DFT results

Within HSE06 ΔSCF on r2SCAN+rVV10 geometries, a surface Zn atom (bonded to 3 O, and to N of the adsorbate; 1.0 Å below the adsorbate-free surface's top heavy atom) beside the adsorbed product of the step Hf(NMe2)3* → Hf(NMe2)2* + NMe2* (earlier: Hf(NMe2)4 dissociates at its bond to NMe2) on bare non-crystalline InGaZnO4 (coverage 0.86 × 10¹⁴ cm⁻²) (remark: its lab check passed, but had no case like this; one small patch, and a learned potential made the glass; its calibration, in a metal, may not carry over; the product may have lower forms) is found to have an E_B(Zn 2p3/2) (adsorbate-free surface E_vac = 0, calibrated to one experimental line) of 1027.66 eV.

A surface Zn atom (bonded to 4 O; 1.3 Å below the adsorbate-free surface's top heavy atom; Zn-O 1.95 to 2.11 Å; one of 2 alike) beside the adsorbed product of the step O-H* + O-GaMe2* → (O)2GaMe* + CH4 (earlier: GaMe3 binds at O-H and loses Me as CH4) on hydroxylated wurtzite ZnO(0001) (5.6 bridging OH/nm²) (coverage 0.92 × 10¹⁴ cm⁻²) was studied in PBEsol ΔSCF on r2SCAN+rVV10 geometries (remark: its lab check passed, but had no case like this; the slab has an unscreened polarization field; the slab's own field lowers the top's lines by roughly 0.2 eV against the substrate's; its calibration, in a metal, may not carry over; the product may have lower forms), where its E_B(Zn 2p3/2) (adsorbate-free surface E_vac = 0, calibrated to one experimental line) equals 1024.59 eV.

A Zn atom (bonded to 2 C, and to 2 Ru of the surface) of intact adsorbed ZnMe2 on bare (0001)-oriented ruthenium surface (coverage 0.99 × 10¹⁴ cm⁻²) was studied in RPBE ΔSCF on r2SCAN+rVV10 geometries (remark: its lab check passed, but had no case like this; its calibration, in a metal, may not carry over; at best metastable, as a reacted form is lower), where its Zn 2p3/2 core-level binding energy (CLBE, Fermi-level reference, aligned to one measured peak) equals 1021.40 eV.

A Zn atom (in C2H5Zn; bonded to C, and to 3 O of the surface) of the adsorbed product of the step O-H* + ZnEt2 → O-ZnEt* + C2H6 on hydroxylated monoclinic HfO2(-111) slab carrying 2.3 terminal OH groups, 2.3 bridging OH groups and 2.3 H2O molecules per square nanometer of surface (coverage 0.76 × 10¹⁴ cm⁻²) was studied in r2SCAN ΔSCF on r2SCAN+rVV10 geometries (remark: its lab check passed, but had no case like this; its calibration, in a metal, may not carry over; the product may have lower forms), where its E_B(Zn 2p3/2) (adsorbate-free surface E_vac = 0, calibrated to one experimental line) equals 1026.21 eV.

A Zn atom (in a molecule with no bond to the surface; bonded to 2 C) of intact adsorbed ZnEt2 on SiO2(101) (α-cristobalite, OSiMe3: 2.4 nm⁻², OH: 2.4 nm⁻²) (coverage 0.61 × 10¹⁴ cm⁻²) was studied in HSE06 ΔSCF on r2SCAN+rVV10 geometries (remark: its lab check passed, but had no case like this; one of several forms of this termination; its calibration, in a metal, may not carry over), where its E_B(Zn 2p3/2) (adsorbate-free surface E_vac = 0, calibrated to one experimental line) equals 1026.77 eV.

Within PBEsol ΔSCF on r2SCAN+rVV10 geometries, a Zn atom (in C2H5Zn; bonded to C, and to 2 Ti of the surface) of the adsorbed product of the step ZnEt2 → ZnEt* + Et* on bare (100) face of TiN (coverage 0.86 × 10¹⁴ cm⁻²) (remark: its lab check passed, but had no case like this; its calibration, in a metal, may not carry over; the product may have lower forms) is found to have a Zn 2p3/2 core-level binding energy (CLBE, Fermi-level reference, aligned to one measured peak) of 1021.34 eV.